{"compound": "GeAsSe", "space_group": "Pnna, #52", "system": "potassium in an interstitial position", "method": "r²SCAN+rVV10", "remark": "this charge state isn't settled", "distance from the K atom to its nearest neighbour, Se (charge +1) [Å]": 2.87, "distance from the K atom to its nearest neighbour, Se (charge -1) [Å]": 2.91}